Simulation summary

An O atom (bonded to 1 In and 2 Ga; 2.80 Å from the defect) at interstitial H (charge -1; as a hydroxyl; nearest metals Ga at 2.2 Å, Ga at 2.3 Å, Ga at 2.3 Å, Ga at 2.6 Å and Ga at 2.7 Å) in a-InGaO (In:Ga = 1:5) was studied in LAK on r2SCAN geometries (remark: such values missed their lab check; a learned potential made the glass; metals trap two of the electrons, and in HSE06 such forms are almost never as stable as charge +1; includes a lasting rearrangement of the glass), where its nuclear quadrupole coupling constant C_Q of ¹⁷O equals 3.13 MHz.
Within LAK on r2SCAN geometries, an O atom (bonded to 3 In; 3.39 Å from the defect) at interstitial H (charge -1; as a hydroxyl; nearest metals Zn at 2.5 Å, In at 2.6 Å, In at 2.6 Å, In at 2.7 Å and In at 3.1 Å) in a-InZnO (In:Zn = 5:1) (remark: such values missed their lab check; a learned potential made the glass; it may ionize in a larger cell; metals trap two of the electrons, and in HSE06 such forms are almost never as stable as charge +1; includes a lasting rearrangement of the glass) is found to have a nuclear quadrupole coupling constant C_Q of ¹⁷O of 4.05 MHz.
Within LAK on r2SCAN geometries, an O atom (bonded to 1 In, 1 Ga and 1 Zn; 3.30 Å from the defect) at an O vacancy (charge 0; the missing O was bonded to 1 In, 1 Ga and 2 Zn; nearest metals Ga at 1.3 Å, Zn at 1.8 Å, Zn at 1.9 Å, In at 2.4 Å and In at 3.3 Å) in amorphous In-Ga-Zn oxide (In:Ga:Zn = 2:3:1) (remark: such values missed their lab check; a learned potential made the glass) is found to have a nuclear quadrupole coupling constant C_Q of ¹⁷O of 4.39 MHz.
Within r2SCAN with semicore states, an O atom (bonded to 1 Ga and 2 Zn at 1.81 to 1.90 Å) in a-GaZnO (Ga:Zn = 1:1) (quenched sample no. 7, free of defects) (remark: such values missed their lab check; a learned potential made the glass) is found to have a nuclear quadrupole coupling constant C_Q of ¹⁷O of 4.44 MHz.
An O atom (bonded to 2 Ga and 2 Zn; 3.49 Å from the defect) at an O vacancy (charge +2; the missing O was bonded to 4 Zn; nearest metals Zn at 1.9 Å, Zn at 2.1 Å, Zn at 2.4 Å, Zn at 3.0 Å and Zn at 3.3 Å) in a-GaZnO (Ga:Zn = 1:2) was studied in LAK on r2SCAN geometries (remark: such values missed their lab check; a learned potential made the glass), where its nuclear quadrupole coupling constant C_Q of ¹⁷O equals -3.34 MHz.
An O atom (neighbours Ga at 1.89 Å (which has 5 O), Ga at 2.00 Å (5 O), Zn at 2.06 Å (5 O), Ga at 2.07 Å (5 O); 3.49 Å from the defect) at interstitial H (charge -1; as H on metal; nearest metals Ga at 1.6 Å, Ga at 2.7 Å, Ga at 3.2 Å, Ga at 3.2 Å and Zn at 3.4 Å) in a-GaZnO (Ga:Zn = 5:1) was studied in r²SCAN (remark: such values missed their lab check; a learned potential made the glass; usually not the lowest form at this charge; includes a lasting rearrangement of the glass), where its nuclear quadrupole coupling constant C_Q of ¹⁷O equals 3.03 MHz and its EFG tensor asymmetry equals 0.26.
Within LAK on r2SCAN geometries, an O atom (bonded to 3 Ga at 1.82 to 2.00 Å) in a-GaZnO (Ga:Zn = 2:1) (quenched sample no. 4, free of defects) (remark: such values missed their lab check; a learned potential made the glass) is found to have a nuclear quadrupole coupling constant C_Q of ¹⁷O of -4.03 MHz.
Within HSE06 on r2SCAN geometries, an O atom (bonded to 1 In and 3 Ga; to 3 Ga without the defect; 3.89 Å from the defect) at an O vacancy holding one H (charge -1; as H on metal; the missing O was bonded to 1 In and 3 Ga; nearest metals Ga at 1.7 Å, Ga at 1.9 Å, Ga at 2.2 Å, In at 2.5 Å and Ga at 3.4 Å) in a-InGaO (In:Ga = 1:2) (remark: such values missed their lab check; a learned potential made the glass; it may ionize in a larger cell; metals trap two of the electrons, and in HSE06 such forms are almost never as stable as charge +1) is found to have a nuclear quadrupole coupling constant C_Q of ¹⁷O of 3.37 MHz.
Within LAK on r2SCAN geometries, an O atom (bonded to 3 In; 3.34 Å from the defect) at an O vacancy (charge +2; the missing O was bonded to 2 In and 1 Ga; nearest metals Ga at 2.0 Å, In at 2.2 Å, In at 2.5 Å, Ga at 3.3 Å and Zn at 3.6 Å) in a-InGaZnO (In:Ga:Zn = 2:1:2) (remark: such values missed their lab check; a learned potential made the glass; includes a lasting rearrangement of the glass) is found to have a nuclear quadrupole coupling constant C_Q of ¹⁷O of 4.69 MHz.
Within HSE06 on r2SCAN geometries, an O atom (bonded to 1 Ga and 3 Zn; 2.70 Å from the defect) at an O vacancy holding one H (charge +1; as H on metal; the missing O was bonded to 1 Ga and 3 Zn; nearest metals Ga at 1.7 Å, Zn at 2.0 Å, Zn at 2.1 Å, Zn at 2.6 Å and Zn at 3.4 Å) in a-InGaZnO (In:Ga:Zn = 1:3:6) (remark: such values missed their lab check; a learned potential made the glass; the sign means little, as η is near 1) is found to have a nuclear quadrupole coupling constant C_Q of ¹⁷O of -2.37 MHz.
Within HSE06 on r2SCAN geometries, an O atom (bonded to 1 Ga and 3 Zn; 3.02 Å from the defect) at interstitial H (charge +1; as a hydroxyl; nearest metals Zn at 2.4 Å, Zn at 2.5 Å, Zn at 2.5 Å, Zn at 2.6 Å and Zn at 2.8 Å) in a-GaZnO (Ga:Zn = 1:5) (remark: such values missed their lab check; a learned potential made the glass; includes a lasting rearrangement of the glass; the sign means little, as η is near 1) is found to have a nuclear quadrupole coupling constant C_Q of ¹⁷O of -2.72 MHz.
Within r²SCAN, an O atom (bonded to 2 In and 1 Ga; 2.57 Å from the defect) at interstitial H (charge -1; as H on metal; nearest metals Zn at 1.7 Å, In at 2.0 Å, Ga at 3.0 Å, In at 3.3 Å and Zn at 3.4 Å) in a-InGaZnO (In:Ga:Zn = 3:2:1) (remark: such values missed their lab check; a learned potential made the glass; usually not the lowest form at this charge; includes a lasting rearrangement of the glass) is found to have a nuclear quadrupole coupling constant C_Q of ¹⁷O of 5.45 MHz and an EFG tensor asymmetry of 0.41.
An O atom (bonded to 2 In and 2 Ga at 2.03 to 2.29 Å) in a-InGaO (In:Ga = 2:1) (quenched sample no. 4, free of defects) was studied in r2SCAN with semicore states (remark: such values missed their lab check; a learned potential made the glass), where its nuclear quadrupole coupling constant C_Q of ¹⁷O equals 2.70 MHz.
Within HSE06 on r2SCAN geometries, an O atom (bonded to 2 Ga and 1 Zn; 2.69 Å from the defect) at an O vacancy (charge +2; the missing O was bonded to 1 In, 1 Ga and 1 Zn; nearest metals Ga at 2.4 Å, Zn at 2.6 Å, In at 2.6 Å, Ga at 2.8 Å and Ga at 2.9 Å) in a-InGaZnO (In:Ga:Zn = 1:4:1) (remark: such values missed their lab check; a learned potential made the glass) is found to have a nuclear quadrupole coupling constant C_Q of ¹⁷O of 5.52 MHz.